Calculations on rhombohedral Pd3Te8 (space group R-3) with r2SCAN+rVV10 yield a compression modulus of 71 GPa.